With TASK on r2SCAN geometries, we obtain for F-43m InSb containing 2.3×10²⁰ cm⁻³ of Se_Sb defects (1.56% of Sb sites) (periodic array of neutral dopants, at the undoped r2SCAN+rVV10 lattice, no spin-orbit coupling) (remark: not checked against measurements) a relative band velocity at EF (doped/undoped, with the dopant-array band-folding correction) of 0.98, a fraction of spectral weight remaining in the unfolded band at the Fermi surface (FS) of 96 %, a site-projected band weight on Se (Fermi surface) of 1.6 % and a projected weight of the undoped band on the atom to be replaced, at the Fermi surface of 0.8 %.

With LC-ωPBE-D3(BJ)/SMD//B3LYP-D4, we obtain for the aqueous reaction Si(NH2)2NH(SiH2NH)3 (ring cluster model of silicon nitride) + OH⁻ with Si–N cleavage at Si(NH2)2-NH (3 further explicit waters, etchant at 1 mol/L, associative path) (remark: this method missed its lab check; ωB97M-V's Si-N barriers are far below those from measured etch rates) an overall free-energy barrier ΔG‡ (25 °C, largest climb from the reactants or any earlier minimum) of 71.5 kJ mol⁻¹ and a log10 of the reaction rate per bond in 1/s from the Eyring equation at 25 °C with 1 M etchant of 0.3.

Calculations on Re on Ga's site in wurtzite GaN in P63mc (charge +2, spin 1, about C3v symmetry, nucleus: Ga with 4 N at 1.92 to 2.04 Å, 3.21 Å from the atom with the most spin, mean of 3 alike) with DD-PBE0 on HSE06 geometries yield a ⁶⁹Ga nuclear quadrupole coupling eQV_zz/h of 31.3 MHz and a net unpaired spin inside the atomic Voronoi polyhedron of 0.014 electrons.

With r2SCAN+rVV10, we obtain for the reaction Y* + 3 F* + 2 SiI4(g) → Y vacancy + YFI2(g) + 2 SiFI3(g) at a top Y atom (originally bonded to 3 O and 3 F) on fluorinated (111) surface of cubic bixbyite Y2O3, 3.1 F atoms/nm² (1.94 nm² cell) (remark: this method missed its lab check on which materials etch) a total reaction energy per atom removed of 7.70 eV.

With r2SCAN+rVV10, we obtain for Ta(NtBu)(NEt2)3 adsorbed on a free monolayer of WSe2 (coverage 0.66 per nm², intact) a surface distortion energy of 0.00 eV, an adsorbate distortion energy of 0.04 eV, a ΔE_int of the deformed adsorbate and slab of -1.01 eV and an E_ads,nl (nonlocal dispersion part of the adsorption energy) of -0.87 eV.

With rev-vdW-DF2//r2SCAN+rVV10, we obtain for the reaction O-H* + ZrBr4 → O-ZrBr3* + HBr (first ligand exchange) on hydroxylated monoclinic HfO2(-111), with 2.3 terminal OH and 2.3 bridging OH per nm² (1.31 nm² cell) (remark: r2SCAN+rVV10 missed its lab check on barriers; a barrierless path may exist; a higher saddle may lie on the way; a lower path may exist; other bonds change too; the path ends above the lowest product, and the step's own rise may be far lower) a largest energy rise from any state to any later state along the reaction coordinate, including product desorption of 1.55 eV.

Calculations on CH3CH2CH2* → CH3CH2CH* + H* on Si-terminated ZrSi2(021) (c < a < b) with r2SCAN+rVV10//rev-vdW-DF2 (remark: not checked against measurements) yield a ΔrE for separately adsorbed species of 0.32 eV.

Calculations on a Zn atom (bonded to 4 O; 2.60 Å from the defect) at an O vacancy (charge 0; the missing O was bonded to 2 Ga and 1 Zn; nearest metals Ga at 1.3 Å, Ga at 1.5 Å, Zn at 2.6 Å, Zn at 3.1 Å and Zn at 3.1 Å) in non-crystalline Ga-Zn oxide of metal composition Ga:Zn = 1:5 with LAK on r2SCAN geometries (remark: such values missed their lab check; a learned potential made the glass) yield a ⁶⁷Zn NMR quadrupolar coupling parameter C_Q of -19.9 MHz.

Calculations on the Sc–vacancy complex (Sc_{Al}–Vac_{N}) in wurtzite AlN (charge -1, spin 1, about Cs symmetry, nucleus: Al with 3 N at 1.92 to 1.94 Å, 2.87 Å from the atom with the most spin, mean of 2 alike) with PBEsol on HSE06 geometries (remark: the isotropic part lacks core polarization) yield a ²⁷Al isotropic hyperfine coupling constant of 128 MHz and a ²⁷Al anisotropic hyperfine constant b (A∥ = a + 2b) of 8.13 MHz.

With HSE06 (relaxed in HSE06), we obtain for H interstitial in an amorphous In-Si mixed oxide (In:Si = 14:1 by moles of metal) (152-atom sample no. 6, Fermi level at the conduction band minimum, against ½H2) (remark: a learned potential made the glass; not checked against measurements) a formation energy E^f[X^q] of the lowest-energy site, q = +1 of -1.65 eV and a defect formation energy at the lowest-energy site (q = -1, only the hydride counted for q = -1) of 1.30 eV.

With r2SCAN+rVV10, we obtain for Ru(acac)3 adsorbed on Si0.5Ge0.5(100)-(2×1), with one H on each dimer atom (coverage 0.41 per nm², intact) (remark: one random arrangement of the alloy) a shortest nonbonded O···H distance between adsorbate O and surface H of 2.49 angstrom, a largest-magnitude change in Ru-O bond length on adsorption (signed) of 0.029 angstrom, a largest C-C bond length change upon adsorption of -0.015 angstrom and a largest-magnitude change in C-O bond length on adsorption (signed) of -0.014 angstrom.

With DD-r2SCAN, we obtain for the O–H complex (O_{As}–H_{i}) in zinc blende GaAs in F-43m, no. 216 (net spin 1 μB at charge +1 and 0 μB at charge 0, in a metastable form at charge 0) (remark: one charge is never the lowest (negative U); it has rearranged away from the named sites) a transition level ε(1+/0) measured from the VBM of 0.52 eV and a transition level ε(1+/0) measured down from the CBM of 0.83 eV.